When the neutral point defect Al_Co (site 1 of 3) in Al7Ni2Co5 [P-1] (28-atom simulation cell) is calculated with r2SCAN+rVV10, the density of states within about 0.4 eV of the Fermi energy is 0.310 states/eV per atom, the degree of spin polarisation around E_F is 18.87 %, the total magnetic moment per cell is 6.317 Bohr magnetons and the maximum spin magnetic moment on a single atom is 0.889 Bohr magnetons.
When Zn6Pd5(010) [C2/m] (t_film = 12.8 Å) is calculated with r2SCAN meta-GGA, the γ_surf is 1.17 J/m².
When IrLa [P6_3/mmc] is calculated with vdW-DF-cx, the density of states within about 0.2 eV of the Fermi energy is 0.356 states/eV per atom and the Fermi velocity averaged over the Fermi surface is 5.076 10⁵ m/s.
When CoFe3Mn [Imm2] is calculated with HSE06 hybrid DFT (remark: doubtful: it includes the strain energy of another functional's geometry), the ΔH_f is 0.47 eV atom⁻¹.
We ran r2SCAN meta-GGA on TiSiO4 [P6_3mc] (remark: doubtful: the cell and its end members may not have kept one structure) and found that its ΔE_mix vs. P63/mmc SiO2 and P63/mmc TiO2 is 4.906 meV atom⁻¹.
When the neutral point defect V_Sc (8-fold site) in Sc5As3 [P6_3/mcm] (48-atom cell, Sc-rich growth conditions) is calculated with GGA-PBEsol, the defect formation enthalpy ΔH_f is 1.10 eV.
When HgScRbBr6 [P312] is calculated with GGA-PBEsol, the lowest ω_opt(Γ) (< 0 if imaginary) is 23.25 1/cm.
We ran OFR2 on Cu6BiSbSe8 [Amm2] and found that its density of states within about 0.4 eV of the Fermi energy is 0.577 states/eV per atom.